formula & space group & system & theory & remark & result & measured \\
\hline
AlAs3O9 & Cc & - & DFT (r2SCAN) & signs depend on the cell's orientation & r$_{11}$ 1.08 pm/V; r$_{42}$ 0.92 pm/V; r$_{23}$ 0.89 pm/V; r$_{13}$ -0.54 pm/V; r$_{33}$ -0.38 pm/V; r$_{31}$ -0.32 pm/V & - \\
ABW-type LiZnPO$_4$·H$_2$O & - & free carriers (electrons) & HSE06+SOC & - & S at carrier concentration 1e+18 cm⁻³ and T = 300 K -412 uV/K; S at carrier concentration 1e+19 cm⁻³ and T = 300 K -220 uV/K; S at carrier concentration 1e+20 cm⁻³ and T = 300 K -72 uV/K & - \\
NaFe3(SO4)2(OH)6 & C2 & - & r²SCAN+U & - & theoretical smallest direct band-gap energy E$_g$,dir 2.60 eV & - \\
SrYPt$_2$As$_2$ & P6$_3$/mmc, #194 & - & PBEsol+SOC & - & ħω_p,a 4.3 eV; c-axis plasma frequency 1.9 eV & - \\
CdAlBiTe & R3m & - & r²SCAN+SOC & The undoped crystal's own electrons and holes change the coefficient by 10 μV/K or more up to 10¹⁸ per cm³ at 300 K, up to 10¹⁹ at 600 K and up to 10¹⁹ at 900 K, and the second set's often at heavier doping and lower temperature too. Those values, of which some even have their sign reversed, hang on the gap, and on giving electrons and holes the same relaxation time. r2SCAN can close a real gap. HSE06 gives these bands a gap of 0.08 eV & n$_i$(300 K) 2.1e+17 per cm³; n$_i$(600 K) 9.8e+17 per cm³; n$_i$(900 K) 2.8e+18 per cm³ & - \\
rock-salt MnO & - & - & r²SCAN+U and HSE06 & - & high-frequency dielectric constant ε$_∞$ 4.60; ionic dielectric constant ε$_{ion}$ 16.1; refraction index 2.15; double refraction 0.000; normal-incidence reflectance below the band gap 0.133; electronic part of the polarisability (α$_{el}$) 2.85 Å³ per formula unit & electronic permittivity = 4.95 (NaCl type, infrared reflectivity oscillator fit), refractive index = 2.16 (manganosite, at 589 nm) \\
YMoN3 & C2/c & - & DFT (r2SCAN) & - & centre of the most intense infrared absorption band 709 1/cm; IR intensity of the most intense mode 3082 km/mol; sum of IR intensities 9556 km/mol; maximum polar-mode LO frequency ω$_{LO}$ 1012 1/cm & - \\
BaIr$_2$In$_9$ & P6/mmm, #191 & - & PBEsol+SOC & - & unscreened plasma frequency 2.5 eV; Fermi velocity v$_F$ (rms) 0.61 ×10⁶ m/s; DOS at E$_F$ summed over both spin channels 0.16 per eV per atom; electron–phonon coupling constant λ 0.21; transport EPC parameter 0.22; phonon energy at which the cumulative transport electron-phonon coupling reaches half its total 7.7 meV & - \\
Sr3ZnNiO6 & R-3c & - & r²SCAN+U & - & strontium phonon band centre 154 1/cm; zinc phonon band centre 162 1/cm; nickel phonon band centre 356 1/cm; oxygen phonon band centre 396 1/cm & - \\
Rb$_2$Ba$_6$Sb$_5$HO & I4/mcm, #140 & - & r²SCAN+rVV10 & - & averaged Rb self-IFC 24 N/m; averaged Ba self-IFC 64 N/m; averaged Sb self-IFC 65 N/m; averaged O self-IFC 76 N/m; averaged H self-IFC 25 N/m & - \\
CuTa2F12 & P-1 & - & r²SCAN+rVV10 & - & atomic volume 13.1 Å³ per atom & - \\
BiGeTe$_3$ & P$\bar{3}$1m, #162 & - & HSE06+SOC & - & n$_i$(300 K) 1.4e+17 per cm³; n$_i$(600 K) 1.7e+18 per cm³; n$_i$(900 K) 6.7e+18 per cm³ & - \\
Zr$_9$Ni$_2$P$_4$ & P4/mbm, #127 & - & DFT (r2SCAN) & - & theoretical band-gap energy 0.00 eV & - \\
perovskite RbMnF3 & Pm-3m & - & r²SCAN+U & - & total magnetic moment per atom 0.00 μB per atom & - \\
ordered Sr$_{0.5}$Ca$_{0.5}$N & C2/m, #12 & - & DFT (r2SCAN) & - & phonon free energy at 50 K 54 meV per atom; phonon free energy at 100 K 51 meV per atom; phonon free energy at 200 K 39 meV per atom; phonon free energy at 298 K 17 meV per atom; phonon free energy at 600 K -88 meV per atom; phonon free energy at 1000 K -284 meV per atom & - \\
LiNiH3 & Pm-3m & - & r²SCAN+SOC & The undoped crystal's own electrons and holes change the coefficient by 10 μV/K or more up to 10²¹ per cm³ at 300 K, up to 10²¹ at 600 K and up to 10²¹ at 900 K, and the second set's often at heavier doping and lower temperature too. Those values, of which some even have their sign reversed, hang on the overlap, and on giving electrons and holes the same relaxation time. r2SCAN can close a real gap. HSE06 gives these bands no gap & n$_i$(300 K) 1.1e+22 per cm³; n$_i$(600 K) 1.1e+22 per cm³; n$_i$(900 K) 1.1e+22 per cm³ & - \\
CaMgGe2O6 & C2/c & electrons & r²SCAN+SOC & - & largest ratio of power factor to scattering time at 300 K 2.6 ×10¹⁰ W/(m K² s); largest ratio of power factor to scattering time at 600 K 7.2 ×10¹⁰ W/(m K² s); largest ratio of power factor to scattering time at 900 K 13 ×10¹⁰ W/(m K² s) & - \\
KBe$_2$B$_3$O$_7$ & C2/c, #15 & free carriers (electrons) & HSE06+SOC & - & largest ratio of power factor to scattering time at 300 K 3.3 ×10¹⁰ W/(m K² s); largest ratio of power factor to scattering time at 600 K 9.0 ×10¹⁰ W/(m K² s); largest ratio of power factor to scattering time at 900 K 16 ×10¹⁰ W/(m K² s) & - \\
CsMnP & P4/nmm & at 600 K & r²SCAN+rVV10 & - & single-grain lattice thermal conductivity κ$_l$ (a axis, 100 nm grain) 1.9 W/(m·K); intragranular κ$_{lat}$ along the b axis (grain size 100 nm) 1.9 W/(m·K); intragrain lattice thermal conductivity along c for a grain size of 100 nm 0.47 W/(m·K) & - \\
SrTiN$_2$ & P4/nmm, #129 & - & DFT (r2SCAN) & - & rms atomic displacement of strontium per Cartesian direction at 298 K 0.082 Å; rms atomic displacement of titanium per Cartesian direction at 298 K 0.059 Å; rms atomic displacement of nitrogen per Cartesian direction at 298 K 0.083 Å & - \\
Si2Te & Cmcm & at 600 K & r²SCAN+rVV10 & - & third-order anharmonic force in classically sampled thermal configurations as a percent of the harmonic force 23; Γ$_{4ph}$ as a percentage of Γ$_{total}$ for heat-carrying phonons 18; percentage of lattice thermal conductivity from wave-like tunnelling 1 & - \\
ScSbSe$_3$ & R3m, #160 & for T = 300 K & r²SCAN+rVV10 & - & lattice component of thermal conductivity (κ$_l$) 3.1 W/(m·K); isotope-pure lattice thermal conductivity (LTC) 3.1 W/(m·K); lattice thermal conductivity including grain-boundary scattering (100 nm grains) 2.0 W/(m·K); thermal diffusivity due to phonons 2.0 mm²/s; isochoric heat capacity per unit volume 1.56 MJ/(m³ K); specific-heat-weighted anharmonic phonon linewidth in percent of frequency 2.6 & - \\
BaP8 & P-1 & electrons & r²SCAN+SOC & The undoped crystal's own electrons and holes change the coefficient by 10 μV/K or more up to 10¹⁸ per cm³ at 900 K, and the second set's often at heavier doping and lower temperature too. Those values hang on the gap, and on giving electrons and holes the same relaxation time. r2SCAN usually makes a gap too narrow. HSE06 gives these bands a gap of 1.44 eV & S at carrier concentration 1e+18 cm⁻³ and T = 900 K -532 uV/K; S at carrier concentration 1e+19 cm⁻³ and T = 900 K -482 uV/K; S at carrier concentration 1e+20 cm⁻³ and T = 900 K -290 uV/K; S at carrier concentration 1e+21 cm⁻³ and T = 900 K -118 uV/K & - \\
LaZrF7 & P21 & - & DFT (r2SCAN) & - & high-frequency edge of the phonon DOS 622 1/cm; highest zone-centre LO frequency 622 1/cm; average phonon frequency ⟨ω⟩ 243 1/cm; Debye temperature from the mean lattice vibrational frequency 465 K; largest phonon band gap 64 1/cm; vibrational zero-point energy 45.1 meV per atom & - \\